First-principles data

Formula & Case & Theory & Remark & Result \\
\hline
gas-phase protolysis MoO2(acac)2 + HCl → MoO2(acac)Cl + Hacac & Hacac: acetylacetone (enol), acac: acetylacetonate & transition-state theory with Eckart tunneling on r2SCAN-D4//ωB97X-D3(BJ) & the same calculation in ωB97M-V missed its lab check on rates & log₁₀ of the rate coefficient in cm³ molecule⁻¹ s⁻¹ at 100 °C in the high-pressure limit -18.5; log₁₀ of the rate coefficient in cm³ molecule⁻¹ s⁻¹ at 200 °C in the high-pressure limit -17.4; log₁₀ of the rate coefficient in cm³ molecule⁻¹ s⁻¹ at 300 °C in the high-pressure limit -16.6; log₁₀ of the rate coefficient in cm³ molecule⁻¹ s⁻¹ at 400 °C in the high-pressure limit -16.1 \\
the gas-phase protolysis Al(CH3CH(CH3)O)(CH3)F + HF → Al(CH3CH(CH3)O)F2 + CH4 & - & transition-state theory with Eckart tunneling on ωB97M-V//ωB97X-D3(BJ) & this method missed its lab check on rates; overstated, as the saddle lies below the reactants & log₁₀ of the rate coefficient in cm³ molecule⁻¹ s⁻¹ at 100 °C in the high-pressure limit -11.5; log₁₀ of the rate coefficient in cm³ molecule⁻¹ s⁻¹ at 200 °C in the high-pressure limit -11.8; log₁₀ of the rate coefficient in cm³ molecule⁻¹ s⁻¹ at 300 °C in the high-pressure limit -12.0; log₁₀ of the rate coefficient in cm³ molecule⁻¹ s⁻¹ at 400 °C in the high-pressure limit -12.1 \\
gas-phase ligand-exchange reaction WH(O)Cl3 + AlH3 → WH2(O)Cl2 + AlH2Cl & - & transition-state theory with Eckart tunneling on CCSD(T)//ωB97X-D3(BJ) (ωB97X-V for some structures) & not checked against measurements; overstated, as the saddle lies below the reactants; its basis overbinds saddles with such heavy atoms, so the barrier is probably too low & log₁₀ of the rate coefficient in cm³ molecule⁻¹ s⁻¹ at 100 °C in the high-pressure limit -11.8; log₁₀ of the rate coefficient in cm³ molecule⁻¹ s⁻¹ at 200 °C in the high-pressure limit -12.0; log₁₀ of the rate coefficient in cm³ molecule⁻¹ s⁻¹ at 300 °C in the high-pressure limit -12.1; log₁₀ of the rate coefficient in cm³ molecule⁻¹ s⁻¹ at 400 °C in the high-pressure limit -12.2 \\
oxidative addition CoCl2(g) + CH3CH2I(g) → Co(C2H5)Cl2I(g) & - & transition-state theory with Eckart tunneling on PW6B95-D3(BJ)//ωB97X-D3(BJ) & the same calculation in ωB97M-V missed its lab check on rates; needs a change of spin, so may be far slower; may be far slower at low pressure; backside and radical paths weren't searched & quartet-channel log₁₀[k_HPL/(cm³ molecule⁻¹ s⁻¹)] at 100 °C -23.7; quartet-channel log₁₀[k_HPL/(cm³ molecule⁻¹ s⁻¹)] at 200 °C -21.5; quartet-channel log₁₀[k_HPL/(cm³ molecule⁻¹ s⁻¹)] at 300 °C -20.0; quartet-channel log₁₀[k_HPL/(cm³ molecule⁻¹ s⁻¹)] at 400 °C -19.0 \\
protonolysis reaction TiCl2F2(g) + HF(g) → TiClF3(g) + HCl(g) & - & transition-state theory with Eckart tunneling on ωB97M-V//ωB97X-D3(BJ) & this method missed its lab check on rates & log₁₀ of the rate coefficient in cm³ molecule⁻¹ s⁻¹ at 100 °C in the high-pressure limit -16.7; log₁₀ of the rate coefficient in cm³ molecule⁻¹ s⁻¹ at 200 °C in the high-pressure limit -15.9; log₁₀ of the rate coefficient in cm³ molecule⁻¹ s⁻¹ at 300 °C in the high-pressure limit -15.4; log₁₀ of the rate coefficient in cm³ molecule⁻¹ s⁻¹ at 400 °C in the high-pressure limit -15.0 \\
the gas-phase protolysis SiH2ClF + HF → SiH2F2 + HCl & - & transition-state theory with Eckart tunneling on r2SCAN-D4//ωB97X-D3(BJ) & the same calculation in ωB97M-V missed its lab check on rates & log₁₀ of the rate coefficient in cm³ molecule⁻¹ s⁻¹ at 100 °C in the high-pressure limit -24.6; log₁₀ of the rate coefficient in cm³ molecule⁻¹ s⁻¹ at 200 °C in the high-pressure limit -22.1; log₁₀ of the rate coefficient in cm³ molecule⁻¹ s⁻¹ at 300 °C in the high-pressure limit -20.5; log₁₀ of the rate coefficient in cm³ molecule⁻¹ s⁻¹ at 400 °C in the high-pressure limit -19.3 \\
protonolysis reaction GeH(OCH3)3(g) + CH3OH(g) → Ge(OCH3)4(g) + H2(g) & - & transition-state theory with Eckart tunneling on PW6B95-D3(BJ)//ωB97X-D3(BJ) & the same calculation in ωB97M-V missed its lab check on rates & log₁₀ of the rate coefficient in cm³ molecule⁻¹ s⁻¹ at 100 °C in the high-pressure limit -33.6; log₁₀ of the rate coefficient in cm³ molecule⁻¹ s⁻¹ at 200 °C in the high-pressure limit -29.8; log₁₀ of the rate coefficient in cm³ molecule⁻¹ s⁻¹ at 300 °C in the high-pressure limit -27.2; log₁₀ of the rate coefficient in cm³ molecule⁻¹ s⁻¹ at 400 °C in the high-pressure limit -25.4 \\
gas-phase oxygen transfer Ru(cymene) + N2O → RuO(cymene) + N2 & cymene: p-cymene & transition-state theory with Eckart tunneling on ωB97M-V//ωB97X-D3(BJ) (ωB97X-V for some structures) & this method missed its lab check on rates; needs a change of spin, so may be far slower; overstated, as the saddle lies below the reactants; a far lower saddle may exist & log10(k∞/cm³ molecule⁻¹ s⁻¹) at 100 °C on the triplet surface -12.7; log10(k∞/cm³ molecule⁻¹ s⁻¹) at 200 °C on the triplet surface -13.1; log10(k∞/cm³ molecule⁻¹ s⁻¹) at 300 °C on the triplet surface -13.3; log10(k∞/cm³ molecule⁻¹ s⁻¹) at 400 °C on the triplet surface -13.5 \\
protonolysis reaction SiH(CH3)3(g) + HBr(g) → SiHBr(CH3)2(g) + CH4(g) & - & transition-state theory with Eckart tunneling on CCSD(T)//ωB97X-D3(BJ) & the same calculation in ωB97M-V missed its lab check on rates; its basis overbinds saddles with such heavy atoms, so the barrier is probably too low & log₁₀ of the rate coefficient in cm³ molecule⁻¹ s⁻¹ at 100 °C in the high-pressure limit -34.0; log₁₀ of the rate coefficient in cm³ molecule⁻¹ s⁻¹ at 200 °C in the high-pressure limit -29.6; log₁₀ of the rate coefficient in cm³ molecule⁻¹ s⁻¹ at 300 °C in the high-pressure limit -26.7; log₁₀ of the rate coefficient in cm³ molecule⁻¹ s⁻¹ at 400 °C in the high-pressure limit -24.6 \\
vapor-phase reaction CpRu(CO)2Et + GeH4 ⟶ CpRu(CO)2H + GeH3CH2CH3 & - & transition-state theory with Eckart tunneling on PW6B95-D3(BJ)//ωB97X-D3(BJ) & not checked against measurements; part of the path wasn't followed, so the barrier may be higher & log₁₀ of the rate coefficient in cm³ molecule⁻¹ s⁻¹ at 100 °C in the high-pressure limit -40.1; log₁₀ of the rate coefficient in cm³ molecule⁻¹ s⁻¹ at 200 °C in the high-pressure limit -34.4; log₁₀ of the rate coefficient in cm³ molecule⁻¹ s⁻¹ at 300 °C in the high-pressure limit -30.7; log₁₀ of the rate coefficient in cm³ molecule⁻¹ s⁻¹ at 400 °C in the high-pressure limit -28.0 \\
homogeneous gas reaction Ta(CH3)3Cl2 + O → Ta(CH2)(CH3)2Cl2 + OH (abstraction by O) & - & transition-state theory with Eckart tunneling on r2SCAN-D4//ωB97X-D3(BJ) & not checked against measurements; in ωB97M-V at 300 °C it's limited by collisions, so only an upper bound; overstated, as the saddle lies below the reactants; the pair may be trapped as a complex & log₁₀ of the rate coefficient in cm³ molecule⁻¹ s⁻¹ at 100 °C in the high-pressure limit -9.2; log₁₀ of the rate coefficient in cm³ molecule⁻¹ s⁻¹ at 200 °C in the high-pressure limit -9.2; log₁₀ of the rate coefficient in cm³ molecule⁻¹ s⁻¹ at 300 °C in the high-pressure limit -9.2; log₁₀ of the rate coefficient in cm³ molecule⁻¹ s⁻¹ at 400 °C in the high-pressure limit -9.1 \\
the gas-phase ligand exchange TiCpCl3 + AlH3 → TiHCl3 + AlH2Cp & - & transition-state theory with Eckart tunneling on PW6B95-D3(BJ)//ωB97X-D3(BJ) & not checked against measurements; in ωB97M-V at 300 °C it's limited by the products' separation, so only an upper bound; one step's saddle wasn't found in DFT & log₁₀ of the rate coefficient in cm³ molecule⁻¹ s⁻¹ at 100 °C in the high-pressure limit -23.5; log₁₀ of the rate coefficient in cm³ molecule⁻¹ s⁻¹ at 200 °C in the high-pressure limit -20.2; log₁₀ of the rate coefficient in cm³ molecule⁻¹ s⁻¹ at 300 °C in the high-pressure limit -18.1; log₁₀ of the rate coefficient in cm³ molecule⁻¹ s⁻¹ at 400 °C in the high-pressure limit -16.6 \\
protonolysis reaction BBr2NH2(g) + NH3(g) → BBr(NH2)2(g) + HBr(g) & - & transition-state theory with Eckart tunneling on r2SCAN-D4//ωB97X-D3(BJ) & the same calculation in ωB97M-V missed its lab check on rates & log₁₀ of the rate coefficient in cm³ molecule⁻¹ s⁻¹ at 100 °C in the high-pressure limit -14.4; log₁₀ of the rate coefficient in cm³ molecule⁻¹ s⁻¹ at 200 °C in the high-pressure limit -14.2; log₁₀ of the rate coefficient in cm³ molecule⁻¹ s⁻¹ at 300 °C in the high-pressure limit -14.0; log₁₀ of the rate coefficient in cm³ molecule⁻¹ s⁻¹ at 400 °C in the high-pressure limit -13.8 \\
the gas-phase protolysis SiBr4 + HN(CH3)2 → SiBr3N(CH3)2 + HBr & - & transition-state theory with Eckart tunneling on PW6B95-D3(BJ)//ωB97X-D3(BJ) & the same calculation in ωB97M-V missed its lab check on rates & log₁₀ of the rate coefficient in cm³ molecule⁻¹ s⁻¹ at 100 °C in the high-pressure limit -17.9; log₁₀ of the rate coefficient in cm³ molecule⁻¹ s⁻¹ at 200 °C in the high-pressure limit -17.3; log₁₀ of the rate coefficient in cm³ molecule⁻¹ s⁻¹ at 300 °C in the high-pressure limit -16.8; log₁₀ of the rate coefficient in cm³ molecule⁻¹ s⁻¹ at 400 °C in the high-pressure limit -16.5 \\
oxidative addition IrCl(CO)3(g) + SiH2Cl2(g) → Ir(SiH2Cl)Cl2(CO)3(g) & - & transition-state theory with Eckart tunneling on ωB97M-V//ωB97X-D3(BJ) & this method missed its lab check on rates; may be far slower at low pressure & log₁₀ of the rate coefficient in cm³ molecule⁻¹ s⁻¹ at 100 °C in the high-pressure limit -30.0; log₁₀ of the rate coefficient in cm³ molecule⁻¹ s⁻¹ at 200 °C in the high-pressure limit -26.9; log₁₀ of the rate coefficient in cm³ molecule⁻¹ s⁻¹ at 300 °C in the high-pressure limit -24.9; log₁₀ of the rate coefficient in cm³ molecule⁻¹ s⁻¹ at 400 °C in the high-pressure limit -23.4 \\
gas-phase protolysis Pt(MeCp)(CH3)F2 + HF → Pt(MeCp)F3 + CH4 & - & transition-state theory with Eckart tunneling on r2SCAN-D4//ωB97X-D3(BJ) & the same calculation in ωB97M-V missed its lab check on rates & log₁₀ of the rate coefficient in cm³ molecule⁻¹ s⁻¹ at 100 °C in the high-pressure limit -30.5; log₁₀ of the rate coefficient in cm³ molecule⁻¹ s⁻¹ at 200 °C in the high-pressure limit -26.8; log₁₀ of the rate coefficient in cm³ molecule⁻¹ s⁻¹ at 300 °C in the high-pressure limit -24.4; log₁₀ of the rate coefficient in cm³ molecule⁻¹ s⁻¹ at 400 °C in the high-pressure limit -22.7 \\
the gas-phase ligand exchange Sn(CH3)4 + AlCl3 → Sn(CH3)3Cl + Al(CH3)Cl2 & - & transition-state theory with Eckart tunneling on r2SCAN-D4//ωB97X-D3(BJ) & not checked against measurements; overstated, as the saddle lies below the reactants & log₁₀ of the rate coefficient in cm³ molecule⁻¹ s⁻¹ at 100 °C in the high-pressure limit -15.0; log₁₀ of the rate coefficient in cm³ molecule⁻¹ s⁻¹ at 200 °C in the high-pressure limit -14.9; log₁₀ of the rate coefficient in cm³ molecule⁻¹ s⁻¹ at 300 °C in the high-pressure limit -14.8; log₁₀ of the rate coefficient in cm³ molecule⁻¹ s⁻¹ at 400 °C in the high-pressure limit -14.7 \\
gas-phase ligand-exchange reaction PtF6 + Ga(CH3)3 → Pt(CH3)F5 + Ga(CH3)2F & - & transition-state theory with Eckart tunneling on r2SCAN-D4//ωB97X-D3(BJ) & not checked against measurements; in ωB97M-V at 300 °C it's limited by collisions, so only an upper bound; a far lower saddle may exist; overstated, as the saddle lies below the reactants; strong spin-orbit coupling is left out & log₁₀ of the rate coefficient in cm³ molecule⁻¹ s⁻¹ at 100 °C in the high-pressure limit -9.6; log₁₀ of the rate coefficient in cm³ molecule⁻¹ s⁻¹ at 200 °C in the high-pressure limit -9.6; log₁₀ of the rate coefficient in cm³ molecule⁻¹ s⁻¹ at 300 °C in the high-pressure limit -9.5; log₁₀ of the rate coefficient in cm³ molecule⁻¹ s⁻¹ at 400 °C in the high-pressure limit -9.5 \\
protonolysis reaction WO2Cl2(g) + H2O2(g) → WO2(OOH)Cl(g) + HCl(g) & - & transition-state theory with Eckart tunneling on CCSD(T)//ωB97X-D3(BJ) & the same calculation in ωB97M-V missed its lab check on rates; its basis overbinds saddles with such heavy atoms, so the barrier is probably too low & log₁₀ of the rate coefficient in cm³ molecule⁻¹ s⁻¹ at 100 °C in the high-pressure limit -19.7; log₁₀ of the rate coefficient in cm³ molecule⁻¹ s⁻¹ at 200 °C in the high-pressure limit -18.7; log₁₀ of the rate coefficient in cm³ molecule⁻¹ s⁻¹ at 300 °C in the high-pressure limit -17.9; log₁₀ of the rate coefficient in cm³ molecule⁻¹ s⁻¹ at 400 °C in the high-pressure limit -17.4 \\
protonolysis reaction WO2ClF(g) + HF(g) → WO2F2(g) + HCl(g) & - & transition-state theory with Eckart tunneling on PBE0-D3(BJ)//ωB97X-D3(BJ) & the same calculation in ωB97M-V missed its lab check on rates & log₁₀ of the rate coefficient in cm³ molecule⁻¹ s⁻¹ at 100 °C in the high-pressure limit -18.0; log₁₀ of the rate coefficient in cm³ molecule⁻¹ s⁻¹ at 200 °C in the high-pressure limit -17.1; log₁₀ of the rate coefficient in cm³ molecule⁻¹ s⁻¹ at 300 °C in the high-pressure limit -16.4; log₁₀ of the rate coefficient in cm³ molecule⁻¹ s⁻¹ at 400 °C in the high-pressure limit -16.0 \\
protonolysis reaction Rh(CH2CHCH2)3(g) + HBr(g) → Rh(CH2CHCH2)2Br(g) + CH3CHCH2(g) & - & transition-state theory with Eckart tunneling on PBE0-D3(BJ)//ωB97X-D3(BJ) & the same calculation in ωB97M-V missed its lab check on rates & log₁₀ of the rate coefficient in cm³ molecule⁻¹ s⁻¹ at 100 °C in the high-pressure limit -15.2; log₁₀ of the rate coefficient in cm³ molecule⁻¹ s⁻¹ at 200 °C in the high-pressure limit -15.0; log₁₀ of the rate coefficient in cm³ molecule⁻¹ s⁻¹ at 300 °C in the high-pressure limit -14.8; log₁₀ of the rate coefficient in cm³ molecule⁻¹ s⁻¹ at 400 °C in the high-pressure limit -14.6 \\
protonolysis reaction SiF2(NH2)2(g) + NH3(g) → SiF(NH2)3(g) + HF(g) & - & transition-state theory with Eckart tunneling on r2SCAN-D4//ωB97X-D3(BJ) & the same calculation in ωB97M-V missed its lab check on rates & log₁₀ of the rate coefficient in cm³ molecule⁻¹ s⁻¹ at 100 °C in the high-pressure limit -24.7; log₁₀ of the rate coefficient in cm³ molecule⁻¹ s⁻¹ at 200 °C in the high-pressure limit -22.5; log₁₀ of the rate coefficient in cm³ molecule⁻¹ s⁻¹ at 300 °C in the high-pressure limit -21.0; log₁₀ of the rate coefficient in cm³ molecule⁻¹ s⁻¹ at 400 °C in the high-pressure limit -20.0 \\
bimolecular gas-phase insertion step SiHCl + SiH3N(CH3)2 → CH3N(CH3)SiH2SiH2Cl & - & transition-state theory with Eckart tunneling on ωB97M-V//ωB97X-D3(BJ) & this method missed its lab check on rates; overstated, as the saddle lies below the reactants; may be far slower at low pressure & log₁₀ of the rate coefficient in cm³ molecule⁻¹ s⁻¹ at 100 °C in the high-pressure limit -12.2; log₁₀ of the rate coefficient in cm³ molecule⁻¹ s⁻¹ at 200 °C in the high-pressure limit -12.8; log₁₀ of the rate coefficient in cm³ molecule⁻¹ s⁻¹ at 300 °C in the high-pressure limit -13.2; log₁₀ of the rate coefficient in cm³ molecule⁻¹ s⁻¹ at 400 °C in the high-pressure limit -13.4 \\
gas-phase abstraction Rh(MeCp)(chd) + O → Rh(cyclo[C(CH2)CHCHCHCH])(chd) + OH & chd: 1,3-cyclohexadiene & transition-state theory with Eckart tunneling on PW6B95-D3(BJ)//ωB97X-D3(BJ) & not checked against measurements; in ωB97M-V at 300 °C it's limited by collisions, so only an upper bound; a far lower saddle may exist; overstated, as the saddle lies below the reactants; the pair may be trapped as a complex & log₁₀ of the rate coefficient in cm³ molecule⁻¹ s⁻¹ at 100 °C in the high-pressure limit -9.2; log₁₀ of the rate coefficient in cm³ molecule⁻¹ s⁻¹ at 200 °C in the high-pressure limit -9.2; log₁₀ of the rate coefficient in cm³ molecule⁻¹ s⁻¹ at 300 °C in the high-pressure limit -9.2; log₁₀ of the rate coefficient in cm³ molecule⁻¹ s⁻¹ at 400 °C in the high-pressure limit -9.1 \\
oxidative addition MoBr4(g) + CH3OH(g) → MoH(CH3O)Br4(g) & - & transition-state theory with Eckart tunneling on PW6B95-D3(BJ)//ωB97X-D3(BJ) & the same calculation in ωB97M-V missed its lab check on rates; spin-contaminated; needs a change of spin, so may be far slower; may be far slower at low pressure & log10 k (k in cm³ molecule⁻¹ s⁻¹, 100 °C, singlet path, high-pressure limit) -40.6; log10 k (k in cm³ molecule⁻¹ s⁻¹, 200 °C, singlet path, high-pressure limit) -35.0; log10 k (k in cm³ molecule⁻¹ s⁻¹, 300 °C, singlet path, high-pressure limit) -31.3; log10 k (k in cm³ molecule⁻¹ s⁻¹, 400 °C, singlet path, high-pressure limit) -28.6 \\
protonolysis reaction WBr5(g) + CH3CH2OH(g) → W(CH3CH2O)Br4(g) + HBr(g) & - & transition-state theory with Eckart tunneling on r2SCAN-D4//ωB97X-D3(BJ) & the same calculation in ωB97M-V missed its lab check on rates; strong spin-orbit coupling is left out & log₁₀ of the rate coefficient in cm³ molecule⁻¹ s⁻¹ at 100 °C in the high-pressure limit -12.9; log₁₀ of the rate coefficient in cm³ molecule⁻¹ s⁻¹ at 200 °C in the high-pressure limit -13.4; log₁₀ of the rate coefficient in cm³ molecule⁻¹ s⁻¹ at 300 °C in the high-pressure limit -13.7; log₁₀ of the rate coefficient in cm³ molecule⁻¹ s⁻¹ at 400 °C in the high-pressure limit -13.9 \\
gas-phase abstraction Cu(P(CH3)3)(acac) + H → Cu(CH3C(O)CHC(CH2)O)(P(CH3)3) + H2 & acac: acetylacetonate & transition-state theory with Eckart tunneling on PBE0-D3(BJ)//ωB97X-D3(BJ) & not checked against measurements & log₁₀ of the rate coefficient in cm³ molecule⁻¹ s⁻¹ at 100 °C in the high-pressure limit -12.6; log₁₀ of the rate coefficient in cm³ molecule⁻¹ s⁻¹ at 200 °C in the high-pressure limit -12.2; log₁₀ of the rate coefficient in cm³ molecule⁻¹ s⁻¹ at 300 °C in the high-pressure limit -11.9; log₁₀ of the rate coefficient in cm³ molecule⁻¹ s⁻¹ at 400 °C in the high-pressure limit -11.7 \\
gas-phase ligand-exchange reaction WOF4 + SiH2I2 → WOF3I + SiH2FI & - & transition-state theory with Eckart tunneling on ωB97M-V//ωB97X-D3(BJ) & not checked against measurements & log₁₀ of the rate coefficient in cm³ molecule⁻¹ s⁻¹ at 100 °C in the high-pressure limit -22.4; log₁₀ of the rate coefficient in cm³ molecule⁻¹ s⁻¹ at 200 °C in the high-pressure limit -20.8; log₁₀ of the rate coefficient in cm³ molecule⁻¹ s⁻¹ at 300 °C in the high-pressure limit -19.8; log₁₀ of the rate coefficient in cm³ molecule⁻¹ s⁻¹ at 400 °C in the high-pressure limit -19.0 \\
gas-phase ligand-exchange reaction ZnH(C2H5) + SiH4 → ZnH2 + SiH3CH2CH3 & - & transition-state theory with Eckart tunneling on r2SCAN-D4//ωB97X-D3(BJ) & not checked against measurements & log₁₀ of the rate coefficient in cm³ molecule⁻¹ s⁻¹ at 100 °C in the high-pressure limit -29.7; log₁₀ of the rate coefficient in cm³ molecule⁻¹ s⁻¹ at 200 °C in the high-pressure limit -26.2; log₁₀ of the rate coefficient in cm³ molecule⁻¹ s⁻¹ at 300 °C in the high-pressure limit -23.9; log₁₀ of the rate coefficient in cm³ molecule⁻¹ s⁻¹ at 400 °C in the high-pressure limit -22.2 \\
the gas-phase ligand exchange CrO2Cl2 + SiH2Cl2 → CrH(O)2Cl + SiHCl3 & - & transition-state theory with Eckart tunneling on r2SCAN-D4//ωB97X-D3(BJ) & not checked against measurements & log₁₀ of the rate coefficient in cm³ molecule⁻¹ s⁻¹ at 100 °C in the high-pressure limit -28.8; log₁₀ of the rate coefficient in cm³ molecule⁻¹ s⁻¹ at 200 °C in the high-pressure limit -25.9; log₁₀ of the rate coefficient in cm³ molecule⁻¹ s⁻¹ at 300 °C in the high-pressure limit -24.0; log₁₀ of the rate coefficient in cm³ molecule⁻¹ s⁻¹ at 400 °C in the high-pressure limit -22.6 \\
gas-phase protolysis MoCp2Cl2 + HCOOH → Mo(HCOO)Cp2Cl + HCl & - & transition-state theory with Eckart tunneling on r2SCAN-D4//ωB97X-D3(BJ) & the same calculation in ωB97M-V missed its lab check on rates; spin-contaminated & log₁₀ of the rate coefficient in cm³ molecule⁻¹ s⁻¹ at 100 °C in the high-pressure limit -24.8; log₁₀ of the rate coefficient in cm³ molecule⁻¹ s⁻¹ at 200 °C in the high-pressure limit -22.8; log₁₀ of the rate coefficient in cm³ molecule⁻¹ s⁻¹ at 300 °C in the high-pressure limit -21.4; log₁₀ of the rate coefficient in cm³ molecule⁻¹ s⁻¹ at 400 °C in the high-pressure limit -20.4 \\
gas-phase ligand-exchange reaction Ga(CH3)3 + SiCl(CH3)3 → Ga(CH3)2Cl + Si(CH3)4 & - & transition-state theory with Eckart tunneling on r2SCAN-D4//ωB97X-D3(BJ) & not checked against measurements & log₁₀ of the rate coefficient in cm³ molecule⁻¹ s⁻¹ at 100 °C in the high-pressure limit -32.9; log₁₀ of the rate coefficient in cm³ molecule⁻¹ s⁻¹ at 200 °C in the high-pressure limit -29.2; log₁₀ of the rate coefficient in cm³ molecule⁻¹ s⁻¹ at 300 °C in the high-pressure limit -26.8; log₁₀ of the rate coefficient in cm³ molecule⁻¹ s⁻¹ at 400 °C in the high-pressure limit -25.0 \\